DFT results

Formula & Space group & Theory & Shear modulus [GPa] & Modulus of elasticity [GPa] \\
\hline
Cs4AuCl3 & Cmmm & r2SCAN+rVV10 & 6 & 16 \\
D022 NbPd3 & I4/mmm & LDA & 100 & 265 \\
cubic CdGeLi₂ & Fm3̄m & r2SCAN+rVV10 & 18 & 48 \\
Sc3FeSi3 & C2/m & r2SCAN & 81 & 195 \\
tetragonal Cd₆Hg₄Se₁₂Sn & P4̄2m & r2SCAN+rVV10 & 14 & 37 \\
hexagonal Mg₂O₈Sn₃ & P6₃mc & r2SCAN+rVV10 & 63 & 164 \\
Ca3UN4 & I4/mmm & r2SCAN & 80 & 199 \\
rhombohedral HfSb₂Sr & R3̄m & r2SCAN+rVV10 & 35 & 88 \\
orthorhombic IrNi₃ & Pnma & r2SCAN & 110 & 287 \\
rhombohedral SbSnTe₃ & R3̄ & r2SCAN+rVV10 & 14 & 35 \\
monoclinic Ba₂S₄Sn & P2₁/c & r2SCAN & 12 & 33 \\
monoclinic Al₃Fe₄Si & C2/m & r2SCAN & 114 & 252 \\